First-principles data

formula, case, theory, remark, result
aqueous-phase [TaF2(OH)3(H2O)], "distorted octahedral coordination, spin singlet", ωB97M-V/SMD//B3LYP-D4 with no outer waters, -, highest occupied MO energy -11.391 eV; LUMO energy (may be a diffuse state) 0.693 eV; continuum-model energy of solvation -128.2 kJ/mol; electric dipole moment 11.31 D
aqueous C2H2N3⁻, "singlet; ligand, in any protonation state: 1,2,3-triazole", ωB97M-V/SMD//B3LYP-D4 with no outer waters, -, highest occupied MO energy -8.649 eV; LUMO energy (may be a diffuse state) 1.586 eV; continuum-model energy of solvation -267.9 kJ/mol; dipole moment (origin at the center of mass) 5.22 D
aqueous-phase [VF4(H2O)2], "six-coordinate octahedral, total spin 1/2", ωB97M-V/SMD//B3LYP-D4 with no outer waters, -, highest occupied MO energy -10.884 eV; LUMO energy (may be a diffuse state) -1.442 eV; continuum-model energy of solvation -121.6 kJ/mol; electric dipole moment 12.54 D
[Ru(OH)4(H2O)2]- in aqueous media, "six-coordinate octahedral, total spin 1/2", ωB97M-V/SMD//B3LYP-D4 with no outer waters, -, highest occupied MO energy -7.730 eV; LUMO energy (may be a diffuse state) 0.732 eV; continuum-model energy of solvation -405.8 kJ/mol; dipole moment (origin at the center of mass) 8.54 D
aqueous [Zn(C2H8N2)(H2O)4]²⁺ ion, "octahedral, singlet, ligand bound by 2 amine N; ligand, in any protonation state: ethylenediamine", ωB97M-V/SMD//B3LYP-D4 with no outer waters, -, highest occupied MO energy -10.346 eV; LUMO energy (may be a diffuse state) 0.427 eV; continuum-model energy of solvation -844.1 kJ/mol; dipole moment (origin at the center of mass) 5.54 D
aqueous [AgI3]²⁻, "trigonal planar, singlet", ωB97M-V/SMD//B3LYP-D4 with no outer waters, -, highest occupied MO energy -7.831 eV; LUMO energy (may be a diffuse state) 0.737 eV; continuum-model energy of solvation -634.8 kJ/mol; dipole moment (origin at the center of mass) 0.04 D
Co(H2NSO3)(H2O)5⁺ (aq), "octahedral, quartet, ligand bound by 1 amide N; ligand, in any protonation state: sulfamate", ωB97M-V/SMD//B3LYP-D4 with no outer waters, -, highest occupied MO energy -10.423 eV; LUMO energy (may be a diffuse state) 0.426 eV; continuum-model energy of solvation -459.6 kJ/mol; dipole moment (origin at the center of mass) 24.90 D
[Bi(C3H4N2)(H2O)7]³⁺(aq), "dodecahedral, singlet, ligand bound by 1 ring N, protonated at ring N; ligand, in any protonation state: pyrazole", ωB97M-V/SMD//B3LYP-D4 with no outer waters, -, highest occupied MO energy -10.081 eV; LUMO energy (may be a diffuse state) 0.332 eV; continuum-model energy of solvation -1733.5 kJ/mol; dipole moment (origin at the center of mass) 8.19 D
LaF5²⁻ (aq), "trigonal-bipyramidal geometry, singlet state", ωB97M-V/SMD//B3LYP-D4 with no outer waters, -, highest occupied MO energy -11.024 eV; LUMO energy (may be a diffuse state) 0.728 eV; continuum-model energy of solvation -837.3 kJ/mol; dipole moment (origin at the center of mass) 0.22 D
Cu(C3H10N2)(H2O)⁺ (aq), "distorted trigonal planar, singlet, ligand bound by 2 amine N; ligand, in any protonation state: 1,3-diaminopropane", ωB97M-V/SMD//B3LYP-D4 with no outer waters, -, highest occupied MO energy -8.133 eV; LUMO energy (may be a diffuse state) 0.602 eV; continuum-model energy of solvation -229.5 kJ/mol; dipole moment (origin at the center of mass) 3.04 D
RuF(OH)5²⁻ (aq), "oct., spin mult. 3", ωB97M-V/SMD//B3LYP-D4 with no outer waters, a species may have a lower form, highest occupied MO energy -8.614 eV; LUMO energy (may be a diffuse state) 0.031 eV; continuum-model energy of solvation -947.4 kJ/mol; dipole moment (origin at the center of mass) 4.53 D
aqueous-phase [Al(C4H3O6)(H2O)3], "octahedral, singlet, ligand bound by 1 alcohol O and 2 carboxyl O, protonated at alcohol O; ligand, in any protonation state: L-tartrate", ωB97M-V/SMD//B3LYP-D4 with no outer waters, -, highest occupied MO energy -9.451 eV; LUMO energy (may be a diffuse state) 0.533 eV; continuum-model energy of solvation -306.6 kJ/mol; electric dipole moment 24.23 D